DFT results

| crystal | space group | system | method | ionization energy [eV] |
|---|---|---|---|---|
| Ge1 Mg2 O6 Si1(010) slab | No. 14 | thickness t = 5.0 Å | PBEsol | 6.08 |
| Al4 As1 Ga1 P4(100) slab | No. 44 | thickness t = 3.9 Å | r2SCAN | 6.15 |